Crystal  Symmetry  Case  Method  Remark  Result
aminated m-HfO₂(001) with 3.8 bridging NH₂/nm² and 3.8 bridging OH/nm²  -  N atom (in C8H25N4Sn; bonded to H, 2 C and Sn; donating an H bond to O) of reacted Sn(NMe2)4 (turned into C8H25N4Sn (with H from the slab, on Hf and N)), adsorption density 0.95 nm⁻²  PBEsol ΔSCF on r2SCAN+rVV10 geometries  its lab check passed, but had no case like this; the surface is metastable, as it has a lower form; other products may be lower  N 1s core ionization energy (relative to the vacuum level of the surface with no adsorbate, calibrated using one experimental peak) 404.34 eV
heavily Ge-doped ZnO (P6₃mc) at a doping level of 8.8×10²⁰ cm⁻³ (2.08% of Zn replaced)  -  ordered doping, neutral 3m-symmetry centers, lattice parameters constrained to undoped r2SCAN values, excluding spin-orbit coupling  TASK on r2SCAN geometries  not checked against measurements  energy shift of the top of the valence band on doping, with the cores of the host atoms lined up -0.022 eV; Bloch spectral weight of the VB edge 90 %; Ge contribution to the valence band maximum 0.0 %; E_C(doped) − E_C(undoped) with the host cores aligned -0.212 eV; fraction of spectral weight preserved at the conduction band edge 96 %; germanium character of the conduction band edge 3.3 %
(0001) surface of α-Al₂O₃, hydroxylated with 15.3 bridging OH per nm²  -  reaction O-H* + TiCp(NMe2)3 → O-Ti(C5H5)(NMe2)2* + HNMe2 (first ligand exchange), simulation cell of area 1.37 nm²  rev-vdW-DF2//r2SCAN+rVV10  r2SCAN+rVV10 missed its lab check on barriers; a lower path may exist; includes a rearrangement after desorption  overall energy barrier including desorption (largest rise from any state to a subsequent one) 1.46 eV
cyclo[C(CH₃)CH(O)CHCCH]* → cyclo[C(CH₃)CCCHCH(O)]* + H* on Ir(100)  -  -  harmonic transition-state theory on RPBE//rev-vdW-DF2  -  log10(k_f/s⁻¹) at 200 °C 8.9; log10(k_f/s⁻¹) at 300 °C 9.6; log10(k_f/s⁻¹) at 400 °C 10.2; common logarithm of the rate constant of the back reaction in s⁻¹ per site, at 300 °C and unit coverages 8.1
amorphous In-Ga-Zn oxide (In:Ga:Zn = 1:4:1)  -  Ga atom (bonded to 4 O; 3.99 Å from the defect) at an O vacancy holding one H (charge +1; as H on metal; the missing O was bonded to 1 In and 2 Ga; nearest metals Ga at 1.8 Å, Ga at 1.9 Å, In at 2.4 Å, Ga at 3.2 Å and Ga at 3.5 Å)  HSE06 on r2SCAN geometries  such values missed their lab check; a learned potential made the glass  ⁷¹Ga quadrupole coupling constant (C_Q) 15.5 MHz
amorphous 1:2:1 indium-gallium-zinc oxide  -  O atom (bonded to 1 In, 2 Ga and 1 Zn; to 1 In and 2 Ga without the defect; 3.97 Å from the defect) at an O vacancy holding two H (charge +2; as one H on metal and a hydroxyl; the missing O was bonded to 2 Ga and 1 Zn; nearest metals Ga at 1.7 Å, Zn at 2.1 Å, Ga at 2.9 Å, Ga at 3.1 Å and Zn at 3.3 Å)  LAK on r2SCAN geometries  such values missed their lab check; a learned potential made the glass; includes a lasting rearrangement of the glass  C_Q (e²qQ/h) of ¹⁷O -3.81 MHz
gaseous CH3OO  -  name: methylperoxyl radical  G0W0@ωB97X-D3(BJ)//ωB97X-D3(BJ)  not checked against measurements  ionization energy of occupied level 13, counted from the highest, degenerate levels grouped 22.6 eV; ionization energy of occupied level 14, counted from the highest, degenerate levels grouped 23.1 eV; ionization energy of occupied level 15, counted from the highest, degenerate levels grouped 27.0 eV; ionization energy of occupied level 16, counted from the highest, degenerate levels grouped 27.9 eV; ionization energy of occupied level 17, counted from the highest, degenerate levels grouped 36.1 eV; ionization energy of occupied level 18, counted from the highest, degenerate levels grouped 37.1 eV
Sb substituting for Si at the coincidence interface of C54 TiSi2(001) with Ta-terminated WC-type TaN(0001)  -  one solute atom per 1.38 nm², matched at 7:19 surface cells, rotated by 4.2°, TaN strained by -1.2% and -1.8%, with a the shortest axis and c the longest  DFT-PBEsol  the same calculation in r2SCAN missed its lab check; an idealized interface, with no sites tried inside the TaN; the conductor would break within itself first  Δ(2γ_int) per solute atom in the Rice-Wang model, solute on the TiSi₂ fracture surface (negative = embrittling) -1.01 eV
ordered Hf₀.₅Zr₀.₅O₂  Pc  Fe-on-Hf substitution, polar orthorhombic phase, Hf and Zr in alternate (001) planes, charge +1, spin 5/2, about C1 symmetry, nucleus: O with 2 Hf at 2.02 to 2.21 Å and 1 Zr at 2.16 Å, 4.0 Å from the atom with the most spin  r2SCAN on HSE06 geometries  a lower, rearranged state exists; in a test radical the isotropic part was over 25% off the all-electron value  Fermi contact hyperfine coupling a_iso of ¹⁷O -3.79 MHz; ¹⁷O dipolar hyperfine coupling T (A∥ = a_iso + 2T) -3.33 MHz
the reaction COOH* → CO* + OH* on Si/Ti-terminated Ti5Si3(0001)  -  -  r2SCAN+rVV10//rev-vdW-DF2  not checked against measurements; run without spin, with rev-vdW-DF2's change with spin added; the program warned about an electronic state  ΔE of reaction with adsorbates at infinite separation -2.36 eV
gallium nitride (GaN)  -  Re-on-Ga substitution, charge +3, spin 1/2, about Cs symmetry, nucleus: N with 1 Re at 1.87 Å and 3 Ga at 2.05 to 2.11 Å, 1.87 Å from the atom with the most spin, mean of 2 alike  r2SCAN on HSE06 geometries  -  ¹⁴N quadrupole coupling constant e²qQ/h -0.68 MHz; net unpaired spin inside the atomic Voronoi polyhedron 0.050 electrons
amorphous indium gallium zinc oxide (In:Ga:Zn = 2:3:1 in atomic ratio) with interstitial oxygen  -  mean of the values at the individual sites  r2SCAN + transition-state theory  a learned potential made the glass; not checked against measurements; it may sooner change its charge at some sites; a lower hop is often missed  log10 k_hop for the excess oxide ion by its lowest-barrier hop, k in s⁻¹, q = -2, 100 °C 1.4; log10 k_hop for the excess oxide ion by its lowest-barrier hop, k in s⁻¹, q = -2, 250 °C 4.7; log10 k_hop for the excess oxide ion by its lowest-barrier hop, k in s⁻¹, q = -2, 400 °C 6.5